Q: What does r2SCAN+rVV10 with HSE06 band edges give for terbium on the thallium site in Tl2Rb3I5 (space group C2/m) (at the defect's most favorable μ limit) (remark: further charges may be stable)?
A: The E_form at the VBM (q = +2) is -3.19 eV and the E_form at the VBM (q = +1) is -0.23 eV.

Q: What does DFT (r2SCAN) give for the neutral silicon vacancy in La4Si2O7Se3 (space group I41/amd) (Si-rich chemical potentials)?
A: The energy of formation is 8.9 eV.